Within GGA-PBE, SnGeSiTe6 [Cc] is found to have a formation energy of -0.02 eV per atom.